rhombohedral copper magnesium tungsten oxide Cu2MgWO6 (R3) by DFT-PBEsol -> maximum site-projected spin moment 0.631 μ_B